CoPtNi2Al4 in P4mm, (110) surface, 4.1 Å film
functional: DFT-PBEsol
magnetic moment per atom: 0.1 μB/atom

Ni5Cu in No. 123, (101) face, 9.6-Å-thick slab
functional: DFT-PBEsol
magnetic moment per atom: 0.5 μB/atom

Co3Al in No. 187
functional: WC
magnetic moment per atom: 0.9 μB/atom

Zr2TiAl in No. 225
functional: r2SCAN+D3(BJ)-ATM
magnetic moment per atom: 0.6 μB/atom

CrNiN2 in I-42d
functional: DFT (LDA)
magnetic moment per atom: 0.0 μB/atom

FrVTe2 in No. 15, (001) face, 8.5-Å-thick slab
functional: DFT-HSE06
magnetic moment per atom: 0.5 μB/atom

V4SiSe8 in No. 216, (001) face, 14.9-Å-thick slab
functional: DFT-PBEsol
magnetic moment per atom: 0.3 μB/atom

RhCo4Pt3 in No. 12, (010) face, 4.0-Å-thick slab
functional: DFT-PBEsol
magnetic moment per atom: 1.2 μB/atom

HfVO4 in No. 13
functional: r2SCAN+D3(BJ)-ATM
magnetic moment per atom: 0.2 μB/atom

NpCl3 (neptunium(III) chloride) in No. 176
functional: DFT-r2SCAN
magnetic moment per atom: 1.0 μB/atom

VSe2 (vanadium(IV) selenide) in No. 64, two-dimensional structure, 4 layers thick
functional: HSE06+D3(BJ)
magnetic moment per atom: 0.3 μB/atom

PdV2Te6 in C2/m
functional: DFT (LDA)
magnetic moment per atom: 0.2 μB/atom